First-principles data

Ta₂Nb₃Mo₃ (space group Immm, no. 71) was studied in r2SCAN, where its ħω_p equals 6.57 eV, its Fermi-surface rms average of v_F equals 6.09 ×10⁵ m/s, its ρ·λ equals 7.49 ×10⁻¹⁶ Ω m², its smallest principal plasma frequency equals 5.51 eV, its Drude plasma energy (maximum over directions) equals 7.49 eV and its ρ × λ (best axis) equals 5.92 ×10⁻¹⁶ Ω m².
Within r²SCAN+rVV10, Ag₅Si₂Te₇ (space group C2, no. 5) is found to have a ħω_p of 1.45 eV, a Fermi-surface rms average of v_F of 2.31 ×10⁵ m/s, a ρ·λ of 59.5 ×10⁻¹⁶ Ω m², a smallest principal plasma frequency of 1.07 eV, a Drude plasma energy (maximum over directions) of 1.64 eV and a ρ × λ (best axis) of 43.5 ×10⁻¹⁶ Ω m².
Within r2SCAN, YZrGa₄ (space group I-4m2, no. 119) is found to have a ħω_p of 3.64 eV, a Fermi-surface rms average of v_F of 6.37 ×10⁵ m/s, a ρ·λ of 24.3 ×10⁻¹⁶ Ω m², a smallest principal plasma frequency of 2.77 eV, a Drude plasma energy (maximum over directions) of 4.01 eV and a ρ × λ (best axis) of 20.4 ×10⁻¹⁶ Ω m².
CaAgIn (space group P-62m, no. 189) was studied in r2SCAN, where its ħω_p equals 4.73 eV, its Fermi-surface rms average of v_F equals 6.35 ×10⁵ m/s, its ρ·λ equals 15.4 ×10⁻¹⁶ Ω m², its smallest principal plasma frequency equals 4.22 eV, its Drude plasma energy (maximum over directions) equals 5.60 eV and its ρ × λ (best axis) equals 11.4 ×10⁻¹⁶ Ω m².
Within r2SCAN, Mg4PdSn (space group C2/c) is found to have a ħω_p of 3.89 eV, a Fermi-surface rms average of v_F of 6.22 ×10⁵ m/s, a ρ·λ of 21.8 ×10⁻¹⁶ Ω m², a smallest principal plasma frequency of 3.49 eV, a Drude plasma energy (maximum over directions) of 4.33 eV and a ρ × λ (best axis) of 18.5 ×10⁻¹⁶ Ω m².
La2Pt3CuSi4 (space group P-4m2) was studied in r2SCAN, where its ħω_p equals 4.71 eV, its Fermi-surface rms average of v_F equals 6.23 ×10⁵ m/s, its ρ·λ equals 14.1 ×10⁻¹⁶ Ω m², its smallest principal plasma frequency equals 3.32 eV, its Drude plasma energy (maximum over directions) equals 5.27 eV and its ρ × λ (best axis) equals 11.5 ×10⁻¹⁶ Ω m².
SrMg5Ag2 (space group Immm) was studied in r2SCAN, where its ħω_p equals 5.79 eV, its Fermi-surface rms average of v_F equals 8.12 ×10⁵ m/s, its ρ·λ equals 12.6 ×10⁻¹⁶ Ω m², its smallest principal plasma frequency equals 5.49 eV, its Drude plasma energy (maximum over directions) equals 6.23 eV and its ρ × λ (best axis) equals 11.1 ×10⁻¹⁶ Ω m².
LaPt₃As (space group I4mm, no. 107) was studied in r2SCAN, where its ħω_p equals 3.68 eV, its Fermi-surface rms average of v_F equals 4.63 ×10⁵ m/s, its ρ·λ equals 17.6 ×10⁻¹⁶ Ω m², its smallest principal plasma frequency equals 3.58 eV, its Drude plasma energy (maximum over directions) equals 3.86 eV and its ρ × λ (best axis) equals 17.4 ×10⁻¹⁶ Ω m².
Within r2SCAN, Fe₃Co₄Ga (space group P4/mmm, no. 123) is found to have a ħω_p of 5.66 eV, a Fermi-surface rms average of v_F of 9.09 ×10⁵ m/s, a ρ·λ of 14.7 ×10⁻¹⁶ Ω m², a smallest principal plasma frequency of 5.54 eV, a Drude plasma energy (maximum over directions) of 5.90 eV and a ρ × λ (best axis) of 14.5 ×10⁻¹⁶ Ω m².
Fe2AlGe (space group P4/mmm) was studied in r2SCAN, where its ħω_p equals 4.07 eV, its Fermi-surface rms average of v_F equals 3.51 ×10⁵ m/s, its ρ·λ equals 11.3 ×10⁻¹⁶ Ω m², its smallest principal plasma frequency equals 3.23 eV, its Drude plasma energy (maximum over directions) equals 4.44 eV and its ρ × λ (best axis) equals 9.41 ×10⁻¹⁶ Ω m².
Within r2SCAN, La₃Ni₂Cu₂Ge₂Si₂ (space group Immm, no. 71) is found to have a ħω_p of 3.27 eV, a Fermi-surface rms average of v_F of 3.89 ×10⁵ m/s, a ρ·λ of 19.1 ×10⁻¹⁶ Ω m², a smallest principal plasma frequency of 2.94 eV, a Drude plasma energy (maximum over directions) of 3.82 eV and a ρ × λ (best axis) of 14.9 ×10⁻¹⁶ Ω m².
Sr₂Pt₄Al₃Si (space group P-4m2, no. 115) was studied in r2SCAN, where its ħω_p equals 4.54 eV, its Fermi-surface rms average of v_F equals 5.71 ×10⁵ m/s, its ρ·λ equals 14.7 ×10⁻¹⁶ Ω m², its smallest principal plasma frequency equals 2.82 eV, its Drude plasma energy (maximum over directions) equals 5.19 eV and its ρ × λ (best axis) equals 11.4 ×10⁻¹⁶ Ω m².
Zr5Rh (space group P4/mmm) was studied in r2SCAN, where its ħω_p equals 4.29 eV, its Fermi-surface rms average of v_F equals 3.83 ×10⁵ m/s, its ρ·λ equals 10.9 ×10⁻¹⁶ Ω m², its smallest principal plasma frequency equals 2.84 eV, its Drude plasma energy (maximum over directions) equals 4.86 eV and its ρ × λ (best axis) equals 8.62 ×10⁻¹⁶ Ω m².
Pd₄Cu₂Au₃ (space group C2/m, no. 12) was studied in r2SCAN, where its ħω_p equals 5.57 eV, its Fermi-surface rms average of v_F equals 6.76 ×10⁵ m/s, its ρ·λ equals 11.5 ×10⁻¹⁶ Ω m², its smallest principal plasma frequency equals 4.84 eV, its Drude plasma energy (maximum over directions) equals 6.06 eV and its ρ × λ (best axis) equals 9.26 ×10⁻¹⁶ Ω m².
Sr₂IrPt₃Ga₄ (space group P-4m2, no. 115) was studied in r2SCAN, where its ħω_p equals 3.98 eV, its Fermi-surface rms average of v_F equals 5.72 ×10⁵ m/s, its ρ·λ equals 18.6 ×10⁻¹⁶ Ω m², its smallest principal plasma frequency equals 3.22 eV, its Drude plasma energy (maximum over directions) equals 4.31 eV and its ρ × λ (best axis) equals 15.4 ×10⁻¹⁶ Ω m².
Within r²SCAN+U, La₃Ti₂O₇ (space group Fmmm, no. 69) is found to have a ħω_p of 2.40 eV, a Fermi-surface rms average of v_F of 3.91 ×10⁵ m/s, a ρ·λ of 34.3 ×10⁻¹⁶ Ω m², a smallest principal plasma frequency of 0.54 eV, a Drude plasma energy (maximum over directions) of 3.22 eV and a ρ × λ (best axis) of 20.3 ×10⁻¹⁶ Ω m².